First-principles data

## HgMn8Ta3 (P3m1)
MACE-MPA-0 (machine-learned potential) results
C44: 62.35 GPa
Hill-averaged Poisson ratio: 0.344
polycrystalline longitudinal elastic wave velocity vl: 4.809 km/s
speed of sound (shear waves, polycrystal): 2.346 km/s
Debye temperature derived from elastic moduli: 330.9 K

## HgCd2Mg3Se6 (P3m1), at 8 GPa
r²SCAN results
average volume per atom: 24.5 Å3/atom

## Sn2VS2Te2Se2 (C2/m)
r2SCAN+D3(BJ) results
theoretical bandgap: 0.00 eV

## ZnAgCr4Te8 (F-43m)
GGA-PBEsol results
remark: without LO-TO splitting
top zone-centre optical mode: 256 1/cm

## Zn5Ag (P4/mmm)
OFR2 results
density of states within about 0.2 eV of the Fermi energy: 0.268 states/eV per atom

## ZnCdPb2Se4 (Pm), at 2 GPa
HSE results
average volume per atom: 29.8 Å3/atom

## PbMn16Ge (C2/m)
PET-OMat-S (machine-learned potential) results
lowest ω_opt(Γ) (< 0 if imaginary): 68.89 1/cm

## Zr4Mg5 (I4/mmm)
MACE-MPA-0 (machine-learned potential) results
remark: without LO-TO splitting
top zone-centre optical mode: 226 1/cm

## Ni4Fe3 (R3)
r²SCAN results
remark: doubtful: the average over energy may be far from the value at the Fermi level itself, and can even change the other way
density of states within about 0.2 eV of the Fermi energy: 0.794 states/eV per atom

## MnSb4Se7 (C2/m), spins parallel
sX-LDA results
net magnetic moment μ: 0.42 μ_B/atom

## Mn2EuLaO6 (P4/mmm)
r²SCAN results
density of states within about 0.2 eV of the Fermi energy: 0.650 states/eV per atom
spin polarization near EF: 100 %
maximum site-projected spin moment: 6.332 μB

## Cu2Co3Ba (P6/mmm)
GGA-PBEsol results
bulk modulus B: 112 GPa

## ZnAuPt2Ba4 (P-6m2), +0.8% biaxial strain in the (11-20) plane
r²SCAN results
density of states within about 0.2 eV of the Fermi energy: 0.684 states/eV per atom
strain energy: 0.317 meV/atom
mean biaxial stress (tension positive): 0.188 GPa

## Bi2Sn3Se3Te3 (C2/m), +2% biaxial strain in the (010) plane
MACE-MPA-0 (machine-learned potential) results
strain energy: 6.556 meV/atom
mean biaxial stress (tension positive): 1.571 GPa

## CuInTe2 (I-42d), -1.5% uniaxial strain along [001]
r2SCAN0 results
theoretical bandgap: 1.85 eV
experiment: unstrained CuInTe2 (chalcopyrite, I-42d): band gap = 1.01 eV

## MgCu2Sr2O2Se2 (I4/mmm), at 4 GPa
HSE results
cell parameter a: 4.024 Å
c-axis length: 17.91 Å
crystal density: 5.916 g cm⁻³
average nearest-neighbor distance ⟨dNN⟩: 2.348 Å
distance from magnesium to the closest atom in its first coordination shell: 2.012 Å
maximum first-shell bond length around magnesium: 2.012 Å

## BiAsTe (Pnma)
r²SCAN results
Voigt–Reuss–Hill shear modulus: 18.26 GPa
aggregate Young's modulus Y (VRH): 42.39 GPa
Hill-averaged Poisson ratio: 0.161
polycrystalline longitudinal elastic wave velocity vl: 2.505 km/s
speed of sound (shear waves, polycrystal): 1.593 km/s

## Al3Sc9SO2 (P-3m1)
SevenNet-l3i5 (machine-learned potential) results
average volume per atom: 18.8 Å3/atom

## ZnB2SiO6 (R-3)
HSE results
remark: doubtful: it includes the strain energy of another functional's geometry
formation enthalpy: -2.39 eV atom⁻¹

## Li2SOH2 (Pm)
AM05 results
remark: doubtful: it includes the strain energy of another functional's geometry
configurational energy (Pmn21 ordering taken as zero): 24.30 meV/atom

## Ga2TlAg3S6 (I-4)
HSE results
theoretical bandgap: 1.44 eV

## Fe4BaO7 (P63/m), +0.75% uniaxial strain along [1-100]
PBEsol+DMFT results
remark: not the ground state
largest paramagnetic-state d-shell local moment at long times: 4.721 μB
instantaneous d-shell moment (maximum over sites): 4.747 μB

## Mo5Mn4V (P4/mmm)
r²SCAN results
remark: doubtful: a missing or small moment may come from starting with too little spin, or none
bulk modulus B: 272 GPa

## CaBaF2 (R-3m)
MS2 results
remark: doubtful: it includes the strain energy of another functional's geometry
formation enthalpy: -2.84 eV atom⁻¹

## ZrSn2SSe5 (P3m1)
rev-vdW-DF2 results
formation enthalpy: -0.73 eV atom⁻¹

## L12 ScIr3 (Pm-3m), at 2 GPa
r²SCAN results
C44: 184.6 GPa
Hill-averaged Poisson ratio: 0.303
polycrystalline longitudinal elastic wave velocity vl: 5.045 km/s
speed of sound (shear waves, polycrystal): 2.684 km/s
Debye temperature derived from elastic moduli: 362.6 K

## Zn6Au2CoTa3 (Cmmm)
PET-OMat-S (machine-learned potential) results
remark: not the ground state
formation enthalpy: -0.04 eV atom⁻¹

## MoCo4Al5 (P4/mmm), -2.4% biaxial strain in the (001) plane
HSE03 results
remark: doubtful
strain energy: 9.574 meV/atom

## Ni4V3Ta (Pmm2)
MS0 results
density of states within about 0.2 eV of the Fermi energy: 0.689 states/eV per atom

## Al5Ni2Hf (I4/mmm), -1.5% biaxial strain in the (001) plane
vdW-DF3-opt1 results
density of states within about 0.2 eV of the Fermi energy: 0.284 states/eV per atom
strain energy: 5.185 meV/atom
mean biaxial stress (tension positive): -3.904 GPa

## C16H8F6O6S2 (P-1), at 1.5 GPa
N12 results
remark: doubtful
electron effective mass: 2.71 m₀

## Ni2RhAl3 (P3m1)
HSE results
formation enthalpy: -0.37 eV atom⁻¹